rhombohedral LaFeAl2O6 in R32
functional: MACE-MPA-0 (machine-learned potential)
remark: not the ground state
lowest zone-center optical phonon frequency (negative if imaginary): -207.6 cm⁻¹

trigonal titanium disulfide in P-3m1
functional: PBE+D3(BJ)
compression modulus: 46 GPa
measured: bulk modulus = 45.9 GPa